## PdMoTi₂ (space group P4/mmm), Cr_Mo center, 1-in-8 replacement
r²SCAN+rVV10 results
substitution energy: 0.6 eV

## AlCuNiZr (space group P3̄m1), Ga_Al center (next to 6 Ni), 1-in-8 replacement
PBEsol results
substitution energy: 0.1 eV

## AuCo₂Si₄ (space group R3̄m), Ge_Si center (10-fold site), 1-in-16 replacement
PBEsol results
substitution energy: 0.8 eV

## 2H-niobium diselenide (space group P6₃/mmc), Sb_Se center, 1-in-36 replacement
BEEF-vdW results
remark: doubtful: it includes the strain energy of another functional's geometry
substitution energy: 1.8 eV

## chalcopyrite copper indium telluride, Si_In center, 1-in-8 replacement
r²SCAN+SOC results
remark: doubtful: it includes the strain energy of another functional's geometry
substitution energy: 2.0 eV

## Ga₆PAs₅ (space group Pm), Zn_Ga center (site 3 of 6), 1-in-12 replacement
r²SCAN results
remark: doubtful
substitution energy: 0.8 eV

## Ga₈P₂As₅Sb (space group Pm), Zn_Ga center (site 5 of 8), 1-in-16 replacement
BEEF-vdW results
remark: doubtful: it includes the strain energy of another functional's geometry
substitution energy: 0.5 eV

## M-yttrium niobate, Pb_Nb center, 1-in-4 replacement
r²SCAN results
substitution energy: 9.4 eV

## iron trigallide (space group P4₂/mnm), Bi_Fe center, 1-in-8 replacement
r²SCAN results
remark: doubtful
substitution energy: 4.6 eV

## α-silicon nitride, Pd_Si center (site 1 of 2), 1-in-12 replacement
PBEsol results
substitution energy: 7.8 eV

## MoW₂HfSi₈ (space group Fmmm), As_Si center (next to 1 Mo, 5 Si and 4 W), 1-in-16 replacement
LDA results
remark: doubtful: it includes the strain energy of another functional's geometry
substitution energy: 0.7 eV

## Ca₃SiO (space group Imma), C_O center, 1-in-6 replacement
LDA results
remark: doubtful: it includes the strain energy of another functional's geometry
substitution energy: 8.9 eV

## Hf4ZnN2S (space group P-6m2), Se substituting for N, 1 in 8
r²SCAN+rVV10 results
substitution energy: 4.1 eV

## Ni₈Co (space group I4/mmm), Pt_Ni center (next to 1 Co and 11 Ni), 1-in-24 replacement
PBEsol results
substitution energy: -0.1 eV

## Zr₃S₂Te₄ (space group P3m1), Nb_Zr center (site 2 of 3), 1-in-12 replacement
r²SCAN+D3(BJ)-ATM results
remark: doubtful
substitution energy: 1.7 eV

## Al₂Pt₄HfSc (space group P6̄m2), Zr_Hf center, 1-in-4 replacement
r²SCAN results
substitution energy: 0.0 eV

## chalcopyrite copper aluminum diselenide, Hg_Al center, 1-in-8 replacement
HSE06 results
remark: doubtful: it includes the strain energy of another functional's geometry
substitution energy: 2.8 eV

## Gd3YO6 (space group R-3), Al substituting for Y (site 2 of 2), 1 in 4
r²SCAN results
substitution energy: 2.6 eV

## HgCd₄S₃Se₂ (space group Cm), Cu_Cd center (next to 4 Se), 1-in-12 replacement
PBEsol results
substitution energy: 1.3 eV

## Zn₃CdS₃Se (space group Pma2), Cu_Cd center, 1-in-4 replacement
HSE06 results
remark: doubtful: it includes the strain energy of another functional's geometry
substitution energy: 1.8 eV

## Zr₄N (space group Pm3̄m), O_N center, 1-in-8 replacement
LDA results
remark: doubtful: it includes the strain energy of another functional's geometry
substitution energy: -2.3 eV

## CuInSiO4 (space group Imma), Bi substituting for Si, 1 in 6
r²SCAN results
substitution energy: 4.4 eV

## Nb₂AsP (space group C2), W_Nb center (site 3 of 5), 1-in-16 replacement
HSE06 results
remark: doubtful: it includes the strain energy of another functional's geometry
substitution energy: 1.6 eV

## Nb₃Ca₂O₈ (space group C2/m), Bi_Nb center (site 2 of 2), 1-in-6 replacement
r²SCAN results
substitution energy: 4.3 eV

## AlPdFeHf (space group I4̄m2), Ni_Al center, 1-in-8 replacement
r²SCAN results
substitution energy: 1.8 eV

## IrBa₂O₄ (space group I4/mmm), Ca_Ba center, 1-in-10 replacement
r²SCAN results
substitution energy: 0.2 eV

## AuYSi (space group P6₃mc), La_Y center, 1-in-8 replacement
HSE06 results
substitution energy: 0.1 eV

## AgPd₅Y₂ (space group I4/mmm), Cu_Ag center, 1-in-4 replacement
PBEsol results
substitution energy: 0.2 eV

## Ga₄CuRh₃ (space group C2/m), Co_Rh center (12-fold site), 1-in-12 replacement
PBEsol results
substitution energy: 0.8 eV

## litharge (lead(II) oxide), Ti_Pb center, 1-in-16 replacement
HSE06 results
remark: doubtful: it includes the strain energy of another functional's geometry
substitution energy: -2.6 eV

## CdI2-type hafnium ditelluride, Ni_Hf center, 1-in-9 replacement
SevenNet-l3i5 (machine-learned potential) results
remark: doubtful: it includes the strain energy of another functional's geometry
substitution energy: 2.5 eV

## Zn₄PtHf₅ (space group P4/mmm), Hg_Zn center (next to 8 Hf, 1 Pt and 5 Zn), 1-in-16 replacement
SevenNet-0 (machine-learned potential) results
remark: doubtful: it relaxed to a cell whose proportions differ from the given one's by over 8%
substitution energy: 0.6 eV